LDA on rescaled PBEsol geometries run on titanium nitride (Fm-3m), (153) facet, unreconstructed, vicinal to Ti-terminated (111), second-lowest-energy step-edge termination (PBEsol, midway chemical potentials), least-coordinated atom Ti with 2 neighbours, stoichiometric (remark: not checked against measurements) finished: surface formation energy (chemical potentials midway between the pure elements' limits) = 4.2 J m-2